Calculated properties

## a-InGaZnO4 (low density, 5.53 g/cc), O atom (bonded to 1 In, 1 Ga and 1 Zn; to 1 In, 1 Ga and 2 Zn without the defect; 2.67 Å from the defect) at an O vacancy holding one H (charge +1; as H on metal; the missing O was bonded to 1 In and 2 Zn; nearest metals Zn at 1.5 Å, Zn at 1.6 Å, In at 2.5 Å, Ga at 2.9 Å and Zn at 3.4 Å)
HSE06 on r²SCAN geometries results
remark: such values missed their lab check; a learned potential made the glass
C_Q(¹⁷O): 3.60 MHz